Simulation summary

InGaPSb (space group R3m), (11-20) face, film 6.4 angstroms in thickness by PBE+D3 → surface energy 0.68 J/m²
TiPtSi (titanium platinum silicide) (space group Pnma) by HSE06+D3(BJ)-ATM → calculated gap between filled and empty levels 0.136 eV
ordered Sn0.2Ge0.8Te (space group Cm) by DFT-PBE (remark: doubtful) → electron effective mass 0.26 electron masses
VSiC2 (space group P3m1), neutral missing vanadium atom (site 1 of 2), relative to the pure elements, supercell of 32 atoms by DFT-PBE (remark: doubtful: it includes the strain energy of another functional's geometry) → formation energy 4.17 eV
InGaAlAs3 (indium gallium aluminum arsenide) (space group P3m1) by PET-OMat-S (machine-learned potential) → volume 25.6 Å³ per atom
WMo2ReS8 (tungsten molybdenum rhenium sulfide) (space group Imm2), nitrogen atom occupying a sulfur lattice site (site 4 of 4), 6.25% N-doped by optB88-vdW (remark: doubtful) → density of states within about 0.4 eV of the Fermi level 0.176 states/eV per atom
η2-AlCu, zinc atom occupying a copper lattice site (site 2 of 3), 10% Zn-doped by DFT-PBEsol → density of states within about 0.4 eV of the Fermi level 0.223 states/eV per atom
SnSi2Ge3 (space group P3m1), Sb substituting for Sn, 1 in 4 by DFT-PBEsol → density of states within about 0.4 eV of the Fermi level 0.164 states/eV per atom
B2Te5 (space group I4/m), (100) surface, 3.8 Å film by DFT-r2SCAN (remark: doubtful: the cell's symmetry or starting geometry may have kept it from a lower structure) → mean distance to the nearest neighbour 2.380 Å, distance between the film's outermost nuclei 2.403 Å
ordered PtS0.5Se1.5 (space group P3m1) by PBE+D3(BJ) → lattice constant a 7.449 Å, lattice constant c 9.546 Å
PdBiSb (palladium bismuth antimonide) (space group P-1) by PET-OMat-S (machine-learned potential) → formation energy -0.23 eV per atom
ordered InSe0.75S0.25 (space group Cm), 2D sheet, 2L by PBE+D3(BJ) → cleavage energy 0.31 J/m²
Cu (space group Fm-3m), (111) face, film 10.3 angstroms in thickness by DFT-PBEsol → mean distance to the nearest neighbour 2.507 Å, distance between the film's outermost nuclei 8.175 Å, shortest distance between two atoms 2.506 Å
delta3-MoN by DFT-r2SCAN → lattice constant a 5.735 Å, lattice constant c 5.642 Å; vs observed: a = 5.725, c = 5.608 Å (hexagonal, N superlattice)
CoZnOS (space group P3m1), (11-20) surface, 5.2 Å film by SevenNet-0 (machine-learned potential) → surface energy 0.37 J/m²
AgInTe2 (silver indium telluride) (space group R-3m) by DFT-r2SCAN → density of states within about 0.2 eV of the Fermi level 0.477 states/eV per atom, mean Fermi velocity 6.150 10⁵ m/s
alpha-Mg, silver at a substitutional site, 1/36 substitution by DFT-PBEsol (remark: doubtful: the k-mesh, or the interpolation on it, may be too coarse) → lattice constant a 3.168 Å, lattice constant c 5.093 Å
TiTaC2 (titanium tantalum carbide) (space group R-3m), (11-20) face, film 9.3 angstroms in thickness by DFT-PBEsol → density of states within about 0.2 eV of the Fermi level 0.378 states/eV per atom
NbTi3O8 (space group Cmmm), neutral O vacancy (site 3 of 3), 24-atom cell, from the pure elements by optB88-vdW (remark: doubtful: it includes the strain energy of another functional's geometry) → formation energy 6.03 eV
CdZnSe2 (space group P3m1), (11-20) surface, 4.2 Å film by DFT-PBE → electron affinity 3.64 eV
antifluorite K2S, (111) face, film 17.2 angstroms in thickness by HSEsol → calculated band gap 2.93 eV
SrPbCl4 (strontium lead chloride), slab model of the (11-20) surface, approximately 8 Å thick, {110} in cubic notation, with calcium replacing the outermost lead by DFT (LDA) → ionization energy 6.10 eV
TaWS2Se2 (space group P-6m2), neutral Ta-on-W antisite, 24-atom cell by PBE+D3(BJ) → density of states within about 0.4 eV of the Fermi level 0.459 states/eV per atom
Ru-Rh compound RuRh (space group R-3m) by DFT-PBE → density of states within about 0.2 eV of the Fermi level 0.986 states/eV per atom, mean Fermi velocity 6.241 10⁵ m/s
La2TeSO2 (space group Aem2) by MACE-MPA-0 (machine-learned potential) → transverse speed of sound in a polycrystal 2.247 km/s, elastic Debye temperature 270.1 K
Li2HgI4 (space group P-42m), neutral Hg vacancy, 28-atom cell, from the pure elements by DFT-PBE → formation energy 2.31 eV
Na2PtC2 (space group P-3m1), (11-20) surface, 6.8 Å film by DFT-PBE → electron affinity 3.58 eV
In2AlP2As (space group P3m1), (11-20) face, film 4.2 angstroms in thickness by PBEsol+D3 → ionization energy 5.46 eV
Ni-Al compound NiAl2 (space group P-3m1), tin atom occupying an aluminum lattice site, 1/18 substitution by DFT-r2SCAN (remark: doubtful: it includes the strain energy of another functional's geometry) → substitution energy 1.22 eV
α-ZrSi, (001) face, film 5.3 angstroms in thickness by DFT (LDA) → work function 4.16 eV
Hf-Pd compound Hf2Pd (space group I4/mmm) by DFT-PBEsol → density of states within about 0.4 eV of the Fermi level 0.639 states/eV per atom
SnSi11 (tin silicide) (space group Cm), neutral missing silicon atom (site 11 of 11), in the silicon-rich limit, using a cell of 36 atoms by DFT-PBE → formation energy 1.24 eV